Computed values

BaGaF5 in No. 15 by r2SCAN with spin–orbit coupling → valence spin splitting 0.00 meV, valence spin splitting coefficient α 0.00 eV Å, conduction spin splitting 0.00 meV, conduction spin splitting coefficient α 0.00 eV Å
PtSn2 in No. 58 by r2SCAN → states at the Fermi level 0.49 per eV per atom